When the complex formed by a substitutional tin impurity and interstitial silicon in silicon (charge +2, C2v symmetry) is calculated with HSE06 at r2SCAN's lattice, the mean distance from Si to 4 Si neighbours (for the defect's Si, 64-site cell, one k-point) is 2.477 Å.
We ran r2SCAN+rVV10 on Si₂Cl₆ on the 0.25 ML hcp-O (2×2) precovered Ru(0001) surface (coverage 0.99 per nm², intact) (remark: at best metastable, as a reacted form is lower in r2SCAN+rVV10) and found that its shortest bond from adsorbate Cl to surface Ru is 2.41 Å, its shortest bond from adsorbate Si to surface Ru is 2.49 Å, its shortest bond from adsorbate Si to surface O is 1.78 Å, its largest change in Si-Cl bond length on adsorption is 0.359 Å and its largest change in Si-Si bond length on adsorption is 0.156 Å.
We ran ωB97M-V/C-PCM//B3LYP-D4 on the aqueous cleavage of the Si-O bond of SiF3-OH by H3PO4 (3 further explicit waters, etchant at 1 mol/L, associative path) (remark: this method missed its lab check; in ωB97M-V/SMD it lies below a neighboring minimum, so is no barrier from that side) and found that its Gibbs energy of the third transition state relative to the separated reactants (H transfer, 25 °C) is 18.3 kJ/mol.
When skutterudite nickel triphosphide is calculated with RPBE//rev-vdW-DF2 (remark: not checked against measurements), the harmonic free energy of formation at 200 °C (from solid Ni and black phosphorus) is -0.293 eV/atom, the harmonic free energy of formation at 300 °C (from solid Ni and black phosphorus) is -0.290 eV/atom and the harmonic free energy of formation at 400 °C (from solid Ni and black phosphorus) is -0.287 eV/atom.
When the gas-phase reaction NbF5(OMe2) → NbF5 + Me2O is calculated with a collision-limit estimate on ωB97M(2)//PBE0-D3(BJ) (remark: not checked against measurements), the log10 of an upper bound on the high-pressure rate constant in s⁻¹ (200 °C) is 6.7, the log10 of an upper bound on the high-pressure rate constant in s⁻¹ (300 °C) is 8.6 and the log10 of an upper bound on the high-pressure rate constant in s⁻¹ (400 °C) is 9.9.
When solid Ga(C17H30N3)(Me)2 (C17H30N3 has SMILES C1CCC(N=C([N-]C2CCCCC2)N2CCCC2)CC1) (molecular crystal, space group Pbcn, 4 formula units per primitive cell, hypothetical packing copied from the Al analogue) is calculated with rev-vdW-DF2, the density is 1.310 g/cm³, the shortest lattice constant is 10.035 Å, the middle lattice constant is 10.390 Å and the longest lattice constant is 18.301 Å.
We ran r2SCAN+rVV10 on aniline adsorbed on fluorinated monoclinic HfO2(-111), with 18.3 F per nm² (coverage 0.76 per nm², intact) (remark: not checked against measurements; the surface is metastable, as it has a lower form; a bond of the surface opens) and found that its adsorption energy (negative if bound) is -1.57 eV.
We ran DD-PBE0 on HSE06 geometries on the complex formed by substitutional boron on the silicon site and a missing silicon atom in zinc-blende SiGe (an ordered alloy, charge 0, spin 1/2, about Cs symmetry, nucleus: Ge with 3 Si at 2.40 to 2.41 Å, with the most spin) and found that its net spin on the atom (in its Voronoi cell) is 0.348 electrons.
We ran PBEsol on In migration by the vacancy mechanism in MgO (space group Fm-3m) (path: the lowest for long-range travel, on Mg's site, paired with a vacancy of Mg, charge -1) (remark: a rival form or path lies close; not checked against measurements) and found that its migration volume (positive if pressure raises the barrier) is 2.8 Å³, its slope of the migration barrier with tensile biaxial strain in the (001) plane (minimum over orientations) is -108 meV/%, its slope of the migration barrier with tensile biaxial strain in the (001) plane (maximum over orientations) is -3 meV/%, its slope of the migration barrier with tensile strain under uniaxial stress along [110] (minimum over orientations) is -154 meV/% and its slope of the migration barrier with tensile strain under uniaxial stress along [110] (maximum over orientations) is 53 meV/%.
We ran HSE06 on r2SCAN geometries on an O atom (bonded to 2 In and 1 Ga; 2.23 Å from the defect) at interstitial H (charge +1; as a hydroxyl; nearest metals In at 2.5 Å, In at 2.7 Å, In at 2.7 Å, In at 2.9 Å and In at 3.2 Å) in amorphous In-Ga oxide (In:Ga = 3:1) (remark: such values missed their lab check; a learned potential made the glass) and found that its quadrupole coupling C_Q of ¹⁷O is 5.05 MHz.
When Sb on Si's site in alpha-Si3N4 (space group P31c) (on the 6c site with 4 N neighbours at a mean 1.74 Å) is calculated with r2SCAN, the Bader charge of the Sb atom (defect charge +1) is 2.60 e, the Bader charge of the Sb atom (defect charge -1) is 1.71 e, the Bader charge of the Sb atom (defect charge -2) is 1.23 e and the Bader charge of the Sb atom (defect charge -3) is 0.71 e.
We ran optB88-vdW//r2SCAN+rVV10 on the reaction O-H* + MoCl5 → O-MoCl4* + HCl at a full inhibitor layer of aniline (bound by aniline + OH* → C6H6N* + H2O; 4.5 per nm²), less one molecule per cell, on amorphous Al₂O₃ with 7.2 OH/nm² (1.11 nm² cell) (remark: not checked against measurements; a surface atom is drawn up, over an unknown barrier; one patch of a glass that a learned potential made; the slab has a lower form) and found that its reaction energy (from the separated reactants to the adsorbed products) is 0.53 eV and its reaction energy (from the separated reactants to the separated products) is 0.37 eV.
We ran r2SCAN-D4//ωB97X-D3(BJ) on the gas-phase dissociative electron attachment e⁻ + Mo(NtBu)Cl2 → MoCl2 + NtBu⁻ (remark: not checked against measurements) and found that its thermochemical threshold energy at 0 K is 4.57 eV.
When the gas-phase dissociative ionization e⁻ + YMe2 → YMe + CH3⁺ + 2 e⁻ is calculated with ωB97M-V//ωB97X-D3(BJ) (remark: not checked against measurements), the thermochemical threshold energy at 0 K is 12.06 eV.
We ran r2SCAN-D4/SMD//B3LYP-D4 with no outer waters on the aqueous conversion of [Zr(C5H7O2)(OH)(H2O)4]²⁺ (pentagonal bipyramidal, singlet, ligand bound by 2 carbonyl O) to [Zr(C5H7O2)(OH)(H2O)5]²⁺ (dodecahedral, singlet, ligand bound by 2 carbonyl O) (balanced by liquid water; ligand, in any protonation state: acetylacetonate) (remark: not checked against measurements) and found that its standard Gibbs energy change at 25 °C is 7.9 kJ/mol.
When a surface Ru atom (bonded to 6 Al and 4 Ru, and to O of the adsorbate; level with the adsorbate-free surface's top heavy atom) beside intact adsorbed EtCOOH on clean (110) surface of RuAl (coverage 1.00 per nm²) is calculated with RPBE ΔSCF on r2SCAN+rVV10 geometries (remark: its lab check passed, but had no case like this), the core-level Ru 3d5/2 binding-energy shift (relative to the substrate's own line) is 0.00 eV.
When the aqueous conversion of [HfCl3(H2O)5]⁺ (dodecahedral, singlet) to [HfCl3(H2O)4]⁺ (pentagonal bipyramidal, singlet) (balanced by liquid water) is calculated with LC-ωPBE-D3(BJ)/SMD//B3LYP-D4 with no outer waters (remark: not checked against measurements), the standard Gibbs energy change at 25 °C is -20.7 kJ/mol.
We ran rev-vdW-DF2 on a vacancy of As in free-standing monolayer arsenene (buckled honeycomb) (remark: depends on the cell's size; not checked against measurements) and found that its formation energy when neutral (from solid As) is 1.78 eV and its formation energy when neutral (with As from the monolayer itself) is 1.90 eV.
We ran LAK on r2SCAN geometries on an O atom (bonded to 2 In and 1 Zn; 1.74 Å from the defect) at interstitial H (charge +1; as a hydroxyl; nearest metals Zn at 2.5 Å, In at 2.6 Å, Zn at 2.6 Å, In at 2.8 Å and In at 3.0 Å) in low-density amorphous InGaZnO₄ (4.75 g/cm³) (remark: such values missed their lab check; a learned potential made the glass) and found that its quadrupole coupling C_Q of ¹⁷O is -2.02 MHz.
When the aqueous equilibrium [Hf(OH)4(H2O)2] + NO3⁻ + H⁺ ⇌ [Hf(NO3)(OH)3(H2O)3] (ligand, in any protonation state: nitrate) is calculated with PBE0-D3(BJ)/SMD//B3LYP-D4 with 12 explicit outer waters (remark: not checked against measurements, and ωB97M-V/SMD's mean absolute error on binding constants is 1.8 log units), the log10 of the equilibrium constant at 25 °C is 1.8.
We ran r2SCAN+rVV10 with PBEsol's Born charges and ε∞ on SrTiO₃ (perovskite, 8 f.u. cell, 4 Ca in place of Sr) (one quasi-random cell, (110) film at 0% biaxial strain, space group Pm, pseudocubic axes a ≤ b, single domain at 0 K and fixed strain) (remark: this method missed its lab check; the perovskite cell's tilts and polarity may come from its cation order; for one orientation of the dopants; the cell is polar, so this may be a frozen ferroelectric's response; r2SCAN+rVV10 missed a lab check of how strain shifts anatase's soft mode; omits the quantum motion that keeps real SrTiO3 non-polar) and found that its polarization induced by 1 MV/cm (normal to the film, in the softer sense) is 11.74 μC/cm² and its energy density stored at 1 MV/cm (normal to the film, in the softer sense) is 5.45 J/cm³.
When the reaction MoOCl4 → MoOCl3* + Cl* on bare WC(0001), ending in W (0.88 nm² cell) is calculated with RPBE//r2SCAN+rVV10 (remark: not checked against measurements), the reaction energy (from the separated reactants to the adsorbed products) is -3.85 eV.
We ran RPBE//rev-vdW-DF2 on *Ta(CH₃)Cl₂ → *TaCl₂ + *CH₃ on the Al-terminated (110) facet of Al₃Ta and found that its activation barrier from the adsorbed reactant is 0.47 eV.
We ran r2SCAN with HSE06 band edges on cobalt in an interstitial position in zinc-blende aluminum phosphide (in the growth that favours it most, with chemical potentials relative to the elements of -0.33 eV for Co) (remark: a lower state may be missing; the defect may not keep this charge in a larger cell; an unsure finite-size correction; not checked against measurements) and found that its formation energy with Fermi level at valence band top (charge +3) is 0.98 eV.
We ran LDA on CaTiO₃ (perovskite, 8 f.u. cell, 7 Zr in place of Ti) (one quasi-random cell, stress-free, space group P-1, pseudocubic axes a ≤ b ≤ c) (remark: the same calculation in PBEsol on the r2SCAN+rVV10 structure missed its lab check) and found that its optical permittivity along a is 4.80, its optical permittivity along b is 4.87 and its optical permittivity along c is 4.90.
We ran HSE06 on r2SCAN geometries on an O atom (bonded to 3 In; to 4 In without the defect; 2.68 Å from the defect) at interstitial H (charge -1; as a hydroxyl; nearest metals In at 2.4 Å, In at 2.7 Å, In at 2.7 Å, In at 2.7 Å and In at 2.8 Å) in In-Zn-O in the amorphous phase (In:Zn at. ratio 5:1) (remark: such values missed their lab check; a learned potential made the glass; it may ionize in a larger cell; metals trap two of the electrons, and in HSE06 such forms are almost never as stable as charge +1) and found that its quadrupole coupling C_Q of ¹⁷O is 4.38 MHz.
We ran rev-vdW-DF2 on the reaction cyclo[CCCHCHCH]* → CCHCHCHC* on Si-terminated ZrSi2(021) (axes c < a < b) (remark: the saddle has no imaginary mode on a rigid slab) and found that its C-C distance in the transition state (breaking bond) is 2.31 Å, its net Bader charge on the adsorbate in the transition state is -2.11 e and its zero-point correction to the forward barrier is -0.06 eV.
When substitutional germanium on the titanium site in anatase titanium dioxide (in its lowest form at each charge) is calculated with r2SCAN (remark: not checked against measurements), the relaxation volume (charge +1, Fermi level at the valence band top) is -1.0 Å³ and the relaxation volume (charge +1, Fermi level at the conduction band bottom) is -1.6 Å³.
We ran scalar-relativistic MP2 on a single gas-phase pair of neutral Cl and La atoms (lowest electronic state found, spin-unrestricted) (remark: unlike r2SCAN's) and found that its net number of unpaired spins (2.2 Å apart) is 0.00.
When the dissociation of adsorbed CH₃CH to adsorbed CH₃ and CH on Si-terminated HfSi(210) (lattice constants b < c < a) is calculated with optB88-vdW//rev-vdW-DF2 (remark: the same calculation in rev-vdW-DF2 missed its lab check), the activation barrier from the adsorbed reactant is 1.48 eV.
We ran ωB97M-V//PBE0-D3(BJ) on the gas-phase reaction [CdI2]2 → 2 CdI2 (remark: not checked against measurements) and found that its dissociation enthalpy at 298 K is 81.5 kJ/mol, its Gibbs energy of reaction at 298 K and 1 bar is 41 kJ/mol, its Gibbs energy of reaction at 500 K and 1 bar is 12 kJ/mol and its Gibbs energy of reaction at 700 K and 1 bar is -18 kJ/mol.
We ran PBE0-D3(BJ)/SMD//B3LYP-D4 with 12 explicit outer waters on the aqueous half-reaction [Cr(OH)3(H2O)3] + H⁺ + e⁻ ⇌ [Cr(OH)2(H2O)2] + 2 H2O (remark: the method's mean absolute error on like measurements is 0.19 V) and found that its standard reduction potential vs SHE is -0.42 V.